HSE06 hybrid DFT gives substitutional Ga on the Zn site (GaZn) in BeZnTe2 (I-42d) (substituted fraction x = 1/8) (remark: doubtful) a net spin magnetization integrated over the cell of 0.500 Bohr magnetons and a maximum local spin moment of 0.136 Bohr magnetons.